Simulation summary

Sn3Y10As3 (space group P-62m), neutral O at an interstitial site (O_i), 32-atom cell
functional: r2SCAN+D3(BJ)
mean density of states in a window of roughly ±0.4 eV centred on EF: 0.625 states/eV per atom

AlNi2V (1 1 0) (space group P4/mmm), 7.5 Å film
functional: HSE06
remark: doubtful: the cells may be in different spin or electronic states, so their differences needn't come from the stated change
E_vac − EF: 4.55 eV

SnHf2Sb3 (space group P-4m2)
functional: r2SCAN-L
mean density of states in a window of roughly ±0.4 eV centred on EF: 0.354 states/eV per atom

SbSeCl (space group C2/m), sheet, 4 layers
functional: r2SCAN+D3(BJ)-ATM
ionization energy: 6.07 eV

M'-YTaO4 (space group P2/c), Sc substituting for Y, 1 in 4
functional: r2SCAN+D3(BJ)-ATM
substitution energy E_sub: 0.95 eV

Rb2Cu2Mn2TeS3 (space group C2)
functional: r²SCAN
remark: not the ground state
formation energy: -0.94 eV atom⁻¹

NbTa2Si3C6 (space group P3m1), substitutional N impurity at the C site (N_C) (site 6 of 6), 1 in 24
functional: HSE06
substitution energy E_sub: -1.26 eV

RaCoO6At (space group P312)
functional: HSE06
theoretical widest gap in the density of states around EF: 2.246 eV
theoretical E_gap (HOMO-LUMO): 2.246 eV